Simulation summary

Within SevenNet-0 (machine-learned potential), AlBi₂O₆Sc (P6̄m2) is found to have an E_f of -2.16 eV/atom. Cd₃S₃Se₂Zn₂ (Cm) (+2.25% uniaxial strain along [001]) was studied in optB88-vdW, where its mh* (harmonic average over directions) equals 0.246 m_e.